DFT results

Calculations on ZnMg2O3 (space group Immm) (-2.4% biaxial strain parallel to (010)) with DFT (PBEsol) (remark: without LO-TO splitting) yield a maximum zone-center phonon frequency (no LO-TO splitting) of 534 cm-1.

Calculations on Zr2Cu (space group C2/m) (-3.6% biaxial strain parallel to (010)) with r2SCAN+rVV10 yield a density of states N(E) averaged over approximately E_F ± 0.2 eV of 0.970 states/eV per atom.